Simulation summary

## NdPd2Si(201) surface in Pnma
r2SCAN results
surface energy: 1.27 J/m2

## CaYAlO4 (CALYO) in I4mm, (100) slab
r2SCAN results
surface energy: 1.39 J/m2

## Y2GaSi(10-1) surface in P2_1/m
r2SCAN+rVV10 results
surface energy: 1.12 J/m2

## DyMn2Si2 in I4/mmm, (103) surface
r2SCAN results
surface energy: 1.57 J/m2

## ScHfTaO6 in P321, (30-32) surface
r2SCAN results
surface energy: 1.48 J/m2

## Ta3Sn in Pm-3n, (211) surface
r2SCAN+rVV10 results
surface energy: 2.33 J/m2

## AgZn2GaS4(110) surface in I-4
r2SCAN results
surface energy: 0.72 J/m2

## CaCu9Si2(211) surface in I4_1/amd
r2SCAN results
surface energy: 1.50 J/m2